When PbY2O2 in I4/mmm is calculated with r²SCAN, the L* value is 70, the a* is 29, the CIELAB b* (+ yellow, − blue) is 31 and the chroma in the CIE L*a*b* colour space is 42.
We ran r²SCAN on Mg4NiCu in P4/mcc and found that its L* value is 87, its a* is 1, its CIELAB b* (+ yellow, − blue) is 0.00 and its chroma in the CIE L*a*b* colour space is 1.
We ran r²SCAN on kovdorskite (Mg2(PO4)(OH)·3H2O) and found that its me*[010] is 0.48 m_0, its effective mass of electrons at an angle of 10° to [10−1] is 0.49 m_0 and its me* (31° from a*) is 0.50 m_0.
When CuZnV2O7 in C2 is calculated with r²SCAN, the single-crystal elastic constant C11 is 64.4 GPa, the single-crystal elastic constant C12 is 42.5 GPa, the single-crystal elastic constant C13 is 43.8 GPa, the single-crystal elastic constant C22 is 147 GPa, the single-crystal elastic constant C23 is 76.4 GPa and the single-crystal elastic constant C33 is 151 GPa.
We ran HSE06 on Ca2BrCl3 in R-3m and found that its calculated electronic band gap is 6.21 eV.
We ran r2SCAN+rVV10 shifted to the HSE06 gap on GeTaF7 in P21 and found that its direct absorption onset at α = 1 μm⁻¹ is 5.88 eV, its calculated E_onset − Eg is 0.11 eV, its direct absorption onset at α = 10 μm⁻¹ is 5.94 eV, its α at 589 nm (direct transitions only) is 0.00 per μm and its maximum theoretical PV efficiency for a 0.5-micrometer-thick absorber (direct absorption only) is 0.0 %.
We ran r²SCAN on LaCO in C2/m and found that its electron mass parallel to the a-axis is 0.68 m_0, its me*[010] is 6.0 m_0 and its electron effective mass perpendicular to the ab plane is 25 m_0.
We ran r²SCAN on Ag6MgF8 in R-3 and found that its average Bader volume per Ag atom is 17.1 Å3, its average Bader volume per Mg atom is 4.4 Å3 and its average Bader volume per F atom is 12.0 Å3.
We ran r2SCAN+U on NpO2(SO4) in P21/c and found that its formation enthalpy is -2.23 eV per atom.
When Sr4GaRuO8 in Cmmm is calculated with r²SCAN, the band gap pressure coefficient is -2.1 meV/GPa, the calculated V(dE_g/dV) is 0.27 eV, the calculated direct-gap volume deformation potential aV is 0.16 eV, the volume scaling exponent of the magnetic moment is 0.12 and the bulk modulus (K) is 129 GPa.
We ran r²SCAN on Ca3Mg2Zn in P4/mmm and found that its average Bader volume per Ca atom is 17.4 Å3, its average Bader volume per Mg atom is 41.7 Å3 and its average Bader volume per Zn atom is 37.7 Å3.
We ran r²SCAN on CaLa2Zn in P4/mmm and found that its absorption cross section per unit volume of a small sphere in water from 400 to 700 nm is 25 μm²/μm³ and its absorption cross section per unit volume of a small sphere in water from 700 to 1350 nm is 5.2 μm²/μm³.
When Sr3MgV2O9 in P-3m1 is calculated with r²SCAN, the density-of-states mass of conduction electrons is 1.5 m_0, the effective density of states at the conduction band edge at 300 K is 4.5e+19 cm^-3, the energy offset of the second conduction band from the first is 0.08 eV, the hole eff. mass is 2.0 m_0, the effective hole mass for density of states calculations is 4.0 m_0 and the effective density of states for holes at T = 300 K is 2e+20 cm^-3.
We ran r²SCAN on KBa2IrO4 in I4/mmm and found that its Ir-site μ_spin magnitude (incl. SOC) is 0.80 Bohr magnetons.
We ran r2SCAN+rVV10 on (O2)PdF5 in P1 and found that its bulk modulus (K) is 22.9 GPa.
When NiInSn in F-43m is calculated with r²SCAN, the real part of the dielectric function at 633 nm is 13 and the ε2 at 633 nm is 20.